Simulation summary

Task: estimate the ωB97M-V//ωB97X-D3(BJ) result for the reaction TaH3(g) + e⁻ → TaH2(g) + H⁻(g) (remark: not checked against measurements; a ground state's spin is unsure).
Answer: thermochemical threshold E_th(0 K) 2.45 eV

Q: What does B2GP-PLYP-D3(BJ)//ωB97X-D3(BJ) give for the gas-phase dissociative ionization e⁻ + TeHMe → TeH + CH3⁺ + 2 e⁻ (remark: not checked against measurements)?
A: The thermochemical threshold E_th(0 K) is 11.91 eV.

Q: What does CCSD(T)//ωB97X-D3(BJ) give for the gas-phase dissociative ionization e⁻ + AlCl3(NHMe2) → AlCl3⁺ + HNMe2 + 2 e⁻ (remark: not checked against measurements)?
A: The thermochemical threshold E_th(0 K) is 13.43 eV.

Task: estimate the ωB97M-V//ωB97X-D3(BJ) result for the gas-phase dissociative electron attachment e⁻ + NbS2 → NbS⁻ + S (remark: not checked against measurements; a ground state's spin is unsure; spin-contaminated).
Answer: thermochemical threshold E_th(0 K) 3.60 eV

Task: estimate the ωB97M-V//ωB97X-D3(BJ) result for the gas-phase ion-pair formation e⁻ + SnH2Me2 → SnH2Me⁺ + CH3⁻ + e⁻ (remark: not checked against measurements).
Answer: thermochemical threshold E_th(0 K) 9.97 eV

Task: estimate the r2SCAN-D4//ωB97X-D3(BJ) result for the gas-phase dissociative electron attachment e⁻ + Zn(tBu)2 → Zn(tBu) + tBu⁻ (remark: not checked against measurements).
Answer: thermochemical threshold E_th(0 K) 2.31 eV

Q: What does B2GP-PLYP-D3(BJ)//ωB97X-D3(BJ) give for the gas-phase ion-pair formation e⁻ + GeCl4(NMe3) → GeCl3(NMe3)⁺ + Cl⁻ + e⁻ (remark: not checked against measurements)?
A: The thermochemical threshold E_th(0 K) is 5.52 eV.

Task: estimate the CCSD(T)//ωB97X-D3(BJ) result for the gas-phase electron-impact dissociative ionization Mo(CO)(NO) + e⁻ → CO⁺ + Mo(NO) + 2e⁻ (remark: not checked against measurements; some of this molecule's thresholds have a large triples correction; a ground state's spin is unsure; spin-contaminated).
Answer: thermochemical threshold E_th(0 K) 15.24 eV

Task: estimate the r2SCAN-D4//ωB97X-D3(BJ) result for the gas-phase ion-pair formation e⁻ + SiMe3(nBu) → SiMe2(nBu)⁺ + CH3⁻ + e⁻ (remark: not checked against measurements).
Answer: thermochemical threshold E_th(0 K) 9.57 eV

Task: estimate the PBE0-D3(BJ)//ωB97X-D3(BJ) result for the gas-phase ion-pair formation e⁻ + NbCl4(SMe) → NbCl4⁺ + SMe⁻ + e⁻ (remark: not checked against measurements).
Answer: thermochemical threshold E_th(0 K) 8.14 eV

Q: What does PBE0-D3(BJ)//ωB97X-D3(BJ) give for the gas-phase dissociative ionization e⁻ + SnH3(OH) → SnH2(OH) + H⁺ + 2 e⁻ (remark: not checked against measurements)?
A: The thermochemical threshold E_th(0 K) is 16.65 eV.

Q: What does B2GP-PLYP-D3(BJ)//ωB97X-D3(BJ) give for dissociative electron attachment to gas-phase ZnCl(NiPr2) producing ZnCl⁻ and NiPr2 (remark: not checked against measurements)?
A: The thermochemical threshold E_th(0 K) is 0.97 eV.

Q: What does PBE0-D3(BJ)//ωB97X-D3(BJ) give for the gas-phase EI fragmentation pathway CrO2(OH)2 + e⁻ → [CrO2(OH)]⁺ + OH + 2e⁻ (remark: not checked against measurements)?
A: The thermochemical threshold E_th(0 K) is 13.65 eV.

Q: What does B2GP-PLYP-D3(BJ)//ωB97X-D3(BJ) give for the process SnCl(OH)(g) + e⁻ → Sn(OH)(g) + Cl⁺(g) + 2e⁻ (remark: not checked against measurements)?
A: The thermochemical threshold E_th(0 K) is 17.02 eV.

Q: What does r2SCAN-D4//ωB97X-D3(BJ) give for the gas-phase dissociative ionization e⁻ + BHBr2 → BHBr + Br⁺ + 2 e⁻ (remark: not checked against measurements)?
A: The thermochemical threshold E_th(0 K) is 16.13 eV.

Q: What does r2SCAN-D4//ωB97X-D3(BJ) give for the gas-phase dissociative ionization e⁻ + MoCl2(NCMe)2 → MoCl2(NCMe) + MeCN⁺ + 2 e⁻ (NCMe: acetonitrile) (remark: not checked against measurements)?
A: The thermochemical threshold E_th(0 K) is 12.21 eV.

Q: What does PBE0-D3(BJ)//ωB97X-D3(BJ) give for the gas-phase dissociative ionization e⁻ + GeH(NH2)2 → GeH(NH2) + NH2⁺ + 2 e⁻ (remark: not checked against measurements)?
A: The thermochemical threshold E_th(0 K) is 12.98 eV.

Q: What does B2GP-PLYP-D3(BJ)//ωB97X-D3(BJ) give for the reaction Si(O)H(g) + e⁻ → SiO(g) + H⁻(g) (remark: not checked against measurements)?
A: The thermochemical threshold E_th(0 K) is 0.39 eV.

Q: What does ωB97M-V//ωB97X-D3(BJ) give for the gas-phase ion-pair formation e⁻ + i-C3F7OCH3 → CH3OC(CF3)2⁺ + F⁻ + e⁻ (parent molecule: heptafluoroisopropyl methyl ether) (remark: not checked against measurements)?
A: The thermochemical threshold E_th(0 K) is 9.50 eV.

Task: estimate the ωB97M-V//ωB97X-D3(BJ) result for the gas-phase dissociative electron attachment e⁻ + SbPhCl2 → SbPhCl⁻ + Cl (remark: not checked against measurements).
Answer: thermochemical threshold E_th(0 K) 1.69 eV

Task: estimate the CCSD(T)//ωB97X-D3(BJ) result for the gas-phase dissociative electron attachment e⁻ + H3PO3 → HOPHO2 + H⁻ (parent molecule: phosphonic acid) (remark: not checked against measurements).
Answer: thermochemical threshold E_th(0 K) 4.24 eV

Q: What does r2SCAN-D4//ωB97X-D3(BJ) give for the electron-induced heterolytic cleavage NbOBr3 → NbBr3⁺ + O⁻ in the gas phase (remark: not checked against measurements)?
A: The thermochemical threshold E_th(0 K) is 13.77 eV.

Task: estimate the r2SCAN-D4//ωB97X-D3(BJ) result for the gas-phase ion-pair formation e⁻ + GeHMe2 → GeHMe⁺ + CH3⁻ + e⁻ (remark: not checked against measurements).
Answer: thermochemical threshold E_th(0 K) 10.53 eV

Task: estimate the B2GP-PLYP-D3(BJ)//ωB97X-D3(BJ) result for the gas-phase dissociative electron attachment e⁻ + AlMe3(NHMe2) → AlMe3⁻ + HNMe2 (remark: not checked against measurements).
Answer: thermochemical threshold E_th(0 K) 1.30 eV